Computed values

low-density a-InGaZnO₄ (ρ = 4.75 g/cm³), 15 O atoms (those within 4 Å of the defect) at an O vacancy holding one H (charge -1; as H on metal; the missing O was bonded to 2 In, 1 Ga and 1 Zn; nearest metals Zn at 2.1 Å, Ga at 2.2 Å, In at 2.6 Å, Ga at 3.2 Å and In at 3.2 Å) by r²SCAN (remark: not checked against measurements; a learned potential made the glass; it may ionize in a larger cell; metals trap two of the electrons, and in HSE06 such forms are almost never as stable as charge +1; includes a lasting rearrangement of the glass; without the cell's charged background, about 0.2 eV higher per unit of positive charge) -> mean initial-state chemical shift in O 1s binding energy with respect to the same sites in the defect-free host 0.02 eV
amorphous SiO2 of low density, one NH3 molecule, at one cell's bottleneck, in a ring of 8 Si and 8 O atoms, centred 2.74 Å from the nearest atom of the undisturbed glass, closest contact H to O 2.21 Å by r2SCAN+rVV10 (remark: the glass is a bond-switching model; the top is approximate, as no saddle converged) -> jump distance 5.0 angstrom, maximum net host-atom displacement Δr_max for the jump 0.1 angstrom, activation energy for that single hop out of the shallower well (coarser computational settings) 0.31 eV, Em of that single hop from its lower-energy site (coarser settings) 0.32 eV